Computed values

LDA gives a slab model of the (100) surface of BaCaZn intermetallic (slab thickness of about 14 Å, indexed in the ordered cell, Ca atoms nearest the surface replaced with Mg) a density of electronic states g(E) within roughly 0.2 eV on either side of the Fermi level of 0.883 states/eV per atom.
r²SCAN gives a neutral vacancy on the bismuth sublattice in Pd3Au4Bi intermetallic (I4/mmm, #139) (supercell size: 32 atoms, reference: pure elements) an E_f of 1.02 eV.
HSE06 gives a neutral Ag-on-In antisite (4-fold site) in Sr2Ag4In3Al (P-4m2) (30-atom cell, from the pure elements) (remark: doubtful: it includes the strain energy of another functional's geometry) an E_f of 0.42 eV.
r²SCAN gives a neutral vacancy on the antimony sublattice (next to 2 Ga and 2 In) in As3 Ga2 In4 Sb3 (Pm, #6) (24-atom host supercell) a density of electronic states g(E) within roughly 0.4 eV on either side of the Fermi level of 0.181 states/eV per atom.
r2SCAN+SOC predicts that a silicon-on-gallium substitution in TaPt9Ga2 intermetallic (P4/mmm, #123) (1 out of 8) (remark: doubtful: it includes the strain energy of another functional's geometry) has a substitution energy of 0.48 eV.
r²SCAN gives a gallium-on-indium substitution in thortveitite-type indium disilicate (1 out of 8) a lattice parameter a of 6.602 Å, a b lattice parameter of 8.554 Å, a c-axis lattice parameter of 4.697 Å, an average distance from the dopant site to its 6 nearest neighbors of 2.019 Å and a lattice volume change on a per-atom basis of -1.964 %.
r²SCAN gives a neutral vacancy on the magnesium sublattice (site 2 of 2) in magnesium iridium indium oxide Mg2IrInO6 (R3, #146) (40-atom host supercell) (remark: not the ground state) an average outward displacement of the defect's nearest neighbors of 0.140 Å and a largest atomic shift in the host crystal of 0.164 Å.
PET-OMat-S (machine-learned potential) gives a neutral Ca vacancy in SrCaMgPAs (Cmc21) (60-atom cell, from the pure elements) an E_f of 3.47 eV.